First-principles data

We ran r2SCAN meta-GGA on a (01-12) slab of rhombohedral Co3MnSi4 in R3 and found that its surface energy is 1.92 J/m2.